We ran PBEsol on CoFe [P4mm] and found that its density of states within about 0.4 eV of the Fermi level is 0.836 states/eV per atom, its spin polarisation near the Fermi level is -54.89 % and its largest spin moment on one atom is 2.761 μB. Measurements on CoFe (Pm-3m) find an ordered moment of 2.8 μB (for Fe, ordered alloy, approximate, neutron diffraction and magnetization). When stannite SnHgCu₂Se₄ [I4̄2m] is calculated with HSE06, the theoretical band gap is 0.39 eV. Experiment gives SnHgCu2Se4 (I-42m) a band gap of 0.17 eV (tetragonal). When trigonal ThNa₂As₂ [P3̄m1] is calculated with r2SCAN, the volume is 26.4 Å³ per atom. When tetragonal VRbN₂ [I4̄2d] is calculated with HSE06, the mean electron mass is 0.34 electron masses.